Simulation summary

| compound | space group | theory | remark | formation energy per atom [eV atom⁻¹] |
|---|---|---|---|---|
| rhombohedral GaInSeTe | R3m | PBE+D3 | doubtful: it includes the strain energy of another functional's geometry | -0.5 |